Simulation summary

1. Sr2CuAsO in P21/m: HSE06 K_0 61 GPa
2. tantalum niobium carbide Ta2Nb4C3 in Cm, neutral V_{Ta} (site 2 of 2), 27-atom simulation cell: HSE06 near-Fermi-level density of states (DOS, window half-width ≈ 0.4 eV) 0.340 states/eV per atom
3. (1 1 0)-oriented K2LaO6At surface in Fm-3m, thickness t = 9.2 Å: LAK conduction band minimum below the vacuum level 4.97 eV
4. Mn4AuC2As in P-6m2: HISS near-Fermi-level density of states (DOS, window half-width ≈ 0.4 eV) 0.348 states/eV per atom, spin polarization near the Fermi level -12.00 %, largest on-site spin moment 3.386 μ_B
5. hafnium silicide Hf2Si, (10-10) thin film, thickness of about 12 Å, with substitution of the outermost Hf by Ti: HSE06 near-Fermi-level density of states (DOS, window half-width ≈ 0.2 eV) 0.435 states/eV per atom, spin polarization near the Fermi level -16.79 %, largest on-site spin moment 1.245 μ_B
6. lanthanum nickel gallium silicide La2NiGaSi2 in Imm2, (1 0 0) surface plane, thickness t = 4.1 Å: HSE06 calculated E_g 0.00 eV
7. scandium indium sulfide Sc6InS4 in P21/m, neutral V_{Sc} (6-fold site), 44-atom simulation cell: r2SCAN near-Fermi-level density of states (DOS, window half-width ≈ 0.4 eV) 0.517 states/eV per atom
8. Ti-Pd compound Ti3Pd2 in P4/mmm, (1 1 0) surface plane, thickness t = 8.0 Å: r2SCAN (remark: doubtful) specific surface energy 1.84 J/m2
9. Fr2Sb2As in Fmmm: HSE06 density 5.116 g cm⁻³, mean nearest-neighbour (NN) spacing 3.156 angstrom, cell length a 10.20 angstrom, b 11.32 angstrom, unit cell dimension c 17.20 angstrom, mean bond length at the Sb site for 2-fold coordination 2.671 angstrom
10. Sc3GaN in Pm-3m, neutral Ga-on-N antisite, 35-atom cell, from the pure elements: PBEsol defect formation energy 7.99 eV
11. calcium yttrium oxide CaYO4 in Cm, (0 1 0) surface plane, thickness t = 3.7 Å: r2SCAN workfunction 5.03 eV
12. potassium manganese fluoride KMnF3, (100) thin film, thickness of about 9 Å, with substitution of the outermost F by Br: r2SCAN total magnetic moment per atom 1.00 μB per atom
13. Ba-Pt-Sn compound Ba3Pt7Sn2 in C2/m: r2SCAN near-Fermi-level density of states (DOS, window half-width ≈ 0.4 eV) 0.379 states/eV per atom
14. Si2CN4 in Pc, Mg_{Si}, 1 out of 8: HSE06 calculated widest DOS gap near the Fermi level E_F 4.946 eV, calculated gap between the highest occupied and lowest unoccupied levels 0.385 eV, total spin magnetic moment of the cell 2 μ_B, largest on-site spin moment 0.363 μ_B
15. magnesium scandium platinum silicide MgScPt4Si2 in Amm2, neutral V_{Si} (6-fold site), vs. pure elements, 24 atoms/cell: mBEEF (remark: doubtful: it includes the strain energy of another functional's geometry) defect formation energy 2.50 eV
16. Y4PdCu2Zn in R-3m, (11-20) surface, 4.9 Å film: HSE06 calculated E_g 0.00 eV